Computed values

- barium ferroniobate (Ba₂FeNbO₆) in Cmmm, #65: r²SCAN+U V/N 13.5 Å3/atom